Simulation summary

| formula | symmetry | method | result |
|---|---|---|---|
| Sr₂VO₄Cl | Pbcm, orthorhombic | r2SCAN | average Bader charge of Sr 1.66 e; average Bader charge of V 2.23 e; average Bader charge of O -1.18 e; average Bader charge of Cl -0.82 e |
| CaPt₂Bi₂ | P2₁/m, monoclinic | r2SCAN+rVV10 | average Bader charge of Ca 1.45 e; average Bader charge of Pt -1.06 e; average Bader charge of Bi 0.34 e |